Simulation summary

Compound; Space group; Case; Functional; Work function [eV]
Zr₁₁Os₄; Fm3̄m; (100) surface; r²SCAN; 4.10
CrTa11N12; R32; (10-10) surface; PBEsol; 4.65
Pd₂Ge; I4/mmm; (101) surface; r²SCAN; 4.44
Ta5Mo4Co; P4/mmm; (105) surface; r²SCAN; 4.63